First-principles data

Ni7 Pd9 (space group I4/mmm) by r²SCAN (remark: doubtful: the run may have ended in a false, metastable or unconverged electronic or spin state) => lattice constant a 7.703 angstrom, cell length c 7.130 angstrom